First-principles data

Zn3SSe2 in Cc, #9 / DFT (r2SCAN) / orientationally averaged effective hole mass (harmonic average) 0.321 m_0
Rb2TaSBr5 in I4mm, #107 / DFT-PBEsol (remark: doubtful) / orientationally averaged effective hole mass (harmonic average) 1.203 m_0
Ag3AsS4 in Pmn2_1, #31 / DFT (LDA) / orientationally averaged effective hole mass (harmonic average) 0.449 m_0
Ca4Zn2N2BiSb in Pm, #6 / HSEsol / orientationally averaged effective hole mass (harmonic average) 0.160 m_0 / ΔH_mix relative to Ca2ZnNBi (P21/m) and Ca2ZnNSb (P21/m) 1.139 meV/atom
BeZnTe2 in I-42d, #122 / DFT (r2SCAN) / orientationally averaged effective hole mass (harmonic average) 0.275 m_0
As2Te2S in C2/m, #12 / r²SCAN+D4 (remark: doubtful: the gap is so narrow that the bands may be inverted) / orientationally averaged effective hole mass (harmonic average) 0.120 m_0
Ba2CaGeTe4 in P2/m, #10 / DFT-PBEsol / orientationally averaged effective hole mass (harmonic average) 0.417 m_0
BeHg3TeS3 in R3m, #160 / DFT (r2SCAN) / orientationally averaged effective hole mass (harmonic average) 0.859 m_0 / modulus of rigidity (Hill average) 19.81 GPa / polycrystalline Young's modulus (Hill) 52.72 GPa / highest Gamma-point phonon wavenumber of the calculated cell 507.0 1/cm / ΔH_mix relative to BeHg3Te4 (P-43m) and BeHg3S4 (P-43m) 19.20 meV/atom / ν_VRH 0.331
Hf2PtSe4S2 in Cm, #8 / rev-vdW-DF2 / orientationally averaged effective hole mass (harmonic average) 0.491 m_0 / modulus of rigidity (Hill average) 20.50 GPa / polycrystalline Young's modulus (Hill) 51.35 GPa / highest Gamma-point phonon wavenumber of the calculated cell 312.1 1/cm / ν_VRH 0.253
Pb3Te2Br2 in P-1, #2 / DFT (LDA) (remark: doubtful) / orientationally averaged effective hole mass (harmonic average) 0.419 m_0
Cs2TeCl4I2 in I4/mmm, #139 / r²SCAN+D3(BJ)-ATM / orientationally averaged effective hole mass (harmonic average) 2.089 m_0
Ra2Bi3SbO12 in C2, #5 / DFT-PBEsol (remark: doubtful: the cell isn't fully relaxed) / orientationally averaged effective hole mass (harmonic average) 2.632 m_0 / ΔH_mix relative to RaBi2O6 (P-31m) and RaSb2O6 (P-31m) 2.015 meV/atom
CsHSe in P2_1/m, #11 / r²SCAN+SOC / orientationally averaged effective hole mass (harmonic average) 1.010 m_0
SrHOBr in P6_3mc, #186 / r²SCAN+D3(BJ) / orientationally averaged effective hole mass (harmonic average) 1.365 m_0
Pb2FeTaO6 in I4/m / DFT-PBEsol (remark: not the ground state; doubtful: the gap is so narrow that the bands may be inverted) / orientationally averaged effective hole mass (harmonic average) 0.786 m_0
GaB3N4 in P-43m, #215 / DFT-PBEsol / orientationally averaged effective hole mass (harmonic average) 0.683 m_0 / modulus of rigidity (Hill average) 238.1 GPa / polycrystalline Young's modulus (Hill) 570.7 GPa / highest Gamma-point phonon wavenumber of the calculated cell 1015 1/cm / ΔH_mix relative to GaN (F-43m) and BN (F-43m) 332.2 meV/atom / ν_VRH 0.199